First-principles data

r2SCAN+rVV10 run on K6ScHf2Te6Cl3 [P-31m] (remark: the magnetic order is undecided) finished: largest atomic moment = 0.06 μB, magnetisation = 0.01 T, size of the spin polarisation at Fermi level = 8 %, lead of parallel spins over the best other order = 1 meV per magnetic atom
r2SCAN+U run on CrO2 [Pbcn] finished: largest atomic moment = 1.95 μB, magnetisation = 0.83 T, size of the spin polarisation at Fermi level = 100 %, lead of parallel spins over the best other order = 38 meV per magnetic atom [experiment: CrO2 (P42/mnm): saturation magnetisation 0.647 T (298 K)]
r²SCAN run on Fe2Ga3N5 [Cmc21] finished: largest atomic moment = 3.44 μB, magnetisation = 0.00 T, lead of parallel spins over the best other order = -396 meV per magnetic atom
r²SCAN run on KNiH3 [Pm-3m] finished: largest atomic moment = 1.11 μB, magnetisation = 0.00 T, lead of parallel spins over the best other order = -232 meV per magnetic atom
r²SCAN run on HfMn [Pm-3m] finished: largest atomic moment = 3.29 μB, magnetisation = 0.78 T, size of the spin polarisation at Fermi level = 59 %, lead of parallel spins over the best other order = 4 meV per magnetic atom
HSEsol run on MnCrVO6 [P-421m] finished: largest atomic moment = 2.47 μB, magnetisation = 0.00 T, lead of parallel spins over the best other order = -20 meV per magnetic atom
r²SCAN run on CeFeCo3Cu [P-6m2] finished: largest atomic moment = 2.71 μB, magnetisation = 0.81 T, size of the spin polarisation at Fermi level = 67 %
r²SCAN run on Mn2Si13C11N4 [Cmc21] finished: largest atomic moment = 3.78 μB, magnetisation = 0.00 T, lead of parallel spins over the best other order = -336 meV per magnetic atom
r²SCAN run on Sr8Zr2Ta19Fe19Co2Sb21S8 [P3m1] (remark: the magnetic order is undecided) finished: largest atomic moment = 0.40 μB, magnetisation = 0.00 T, size of the spin polarisation at Fermi level = 27 %, lead of parallel spins over the best other order = 1 meV per magnetic atom
r2SCAN+U run on Cs4CoTiO6 [C2/m] finished: largest atomic moment = 2.93 μB, magnetisation = 0.00 T, lead of parallel spins over the best other order = -3 meV per magnetic atom
r2SCAN+U run on Li6Mg3CrGe2O12 [P1] (remark: the magnetic order is undecided) finished: largest atomic moment = 1.54 μB, magnetisation = 0.09 T, lead of parallel spins over the best other order = 0.0 meV per magnetic atom
r²SCAN run on NiIrO3 [R-3] finished: largest atomic moment = 1.47 μB, magnetisation = 0.23 T, size of the spin polarisation at Fermi level = 100 %, lead of parallel spins over the best other order = 56 meV per magnetic atom
r2SCAN+U run on Ni6VO8 [Fm-3m] (remark: the magnetic order is undecided) finished: largest atomic moment = 1.67 μB, magnetisation = 0.08 T
HSE06 run on Gd2W3O12 [Ia-3d] (remark: the magnetic order is undecided) finished: largest atomic moment = 6.88 μB, magnetisation = 0.00 T, lead of parallel spins over the best other order = 0.0 meV per magnetic atom
r2SCAN+U run on TiNbO2 [R-3m] finished: largest atomic moment = 0.29 μB, magnetisation = 0.10 T, size of the spin polarisation at Fermi level = 6 %, lead of parallel spins over the best other order = 13 meV per magnetic atom
r²SCAN run on CsNiTe [Pnma] (remark: the magnetic order is undecided) finished: largest atomic moment = 0.54 μB, magnetisation = 0.00 T, size of the spin polarisation at Fermi level = 0.00 %, lead of parallel spins over the best other order = 0.0 meV per magnetic atom
r²SCAN run on ZnMnGa4S8 [P-4] (remark: the magnetic order is undecided) finished: largest atomic moment = 4.18 μB, magnetisation = 0.00 T, lead of parallel spins over the best other order = -7 meV per magnetic atom
r²SCAN run on Fe8Os8Al28Si3 [P2] finished: largest atomic moment = 0.84 μB, magnetisation = 0.00 T, size of the spin polarisation at Fermi level = 0.00 %
r²SCAN run on Ba2TiMoO6 [Fm-3m] finished: largest atomic moment = 0.83 μB, magnetisation = 0.00 T, size of the spin polarisation at Fermi level = 0.00 %, lead of parallel spins over the best other order = -79 meV per magnetic atom
r²SCAN run on Gd2Y2O4TeCl2 [I4/mmm] finished: largest atomic moment = 6.85 μB, magnetisation = 0.00 T, lead of parallel spins over the best other order = -3 meV per magnetic atom
r²SCAN run on V5MoSi2 [P-4m2] (remark: the magnetic order is undecided) finished: largest atomic moment = 0.13 μB, magnetisation = 0.07 T, size of the spin polarisation at Fermi level = 33 %, lead of parallel spins over the best other order = 1 meV per magnetic atom
r2SCAN+U+rVV10 run on Mg2TiCl6 [P-31m] finished: largest atomic moment = 1.57 μB, magnetisation = 0.00 T, lead of parallel spins over the best other order = -1 meV per magnetic atom
r²SCAN run on BaNi4F12 [Im-3] finished: largest atomic moment = 1.38 μB, magnetisation = 0.31 T, size of the spin polarisation at Fermi level = 100 %, lead of parallel spins over the best other order = 39 meV per magnetic atom
r2SCAN+U run on LiFe2CrV2O8 [C2221] finished: largest atomic moment = 3.73 μB, magnetisation = 0.24 T, lead of parallel spins over the best other order = -159 meV per magnetic atom
r2SCAN+U run on RbNiO2 [Pbca] finished: largest atomic moment = 1.80 μB, magnetisation = 0.00 T, lead of parallel spins over the best other order = -223 meV per magnetic atom
r²SCAN run on Gd3Ga5O12 [Ia-3d] (remark: the magnetic order is undecided) finished: largest atomic moment = 6.88 μB, magnetisation = 0.00 T, lead of parallel spins over the best other order = -1 meV per magnetic atom
r²SCAN run on Co2BeB2 [P4/mbm] (remark: the magnetic order is undecided) finished: largest atomic moment = 0.87 μB, magnetisation = 0.55 T, size of the spin polarisation at Fermi level = 34 %, lead of parallel spins over the best other order = 5 meV per magnetic atom
r2SCAN+U run on AlMoO2(OH)2 [P21] finished: largest atomic moment = 1.71 μB, magnetisation = 0.00 T, lead of parallel spins over the best other order = -22 meV per magnetic atom
r2SCAN+rVV10 run on YB [P6/mmm] finished: largest atomic moment = 0.15 μB, magnetisation = 0.16 T, size of the spin polarisation at Fermi level = 29 %, lead of parallel spins over the best other order = 10.7 meV per magnetic atom
r²SCAN run on V3Co2SiN [Fd-3m] finished: largest atomic moment = 1.08 μB, magnetisation = 0.49 T, size of the spin polarisation at Fermi level = 35 %, lead of parallel spins over the best other order = 15.9 meV per magnetic atom
r²SCAN run on MnFeSi3 [P-4c2] finished: largest atomic moment = 2.04 μB, magnetisation = 0.19 T, size of the spin polarisation at Fermi level = 100 %, lead of parallel spins over the best other order = 36 meV per magnetic atom
r²SCAN run on GdAlTeO6 [P-31c] (remark: the magnetic order is undecided) finished: largest atomic moment = 6.88 μB, magnetisation = 0.75 T, lead of parallel spins over the best other order = 0.0 meV per magnetic atom